Computed values

half-Heusler TaFeSb / SevenNet-l3i5 (machine-learned potential) (remark: without LO-TO splitting) / highest optical phonon frequency at Γ 207 1/cm
hexagonal close-packed lanthanum metal / LDA / density of states within about 0.2 eV of the Fermi energy 1.772 states/eV per atom / average v_F 3.846 10⁵ m/s
LiAuSb (P4/nmm, No. 129) / PBE / density of states within about 0.4 eV of the Fermi energy 0.439 states/eV per atom
Pd4Bi3Sb (P-6m2, No. 187) / MACE-MPA-0 (machine-learned potential) / volume 23 Å³/atom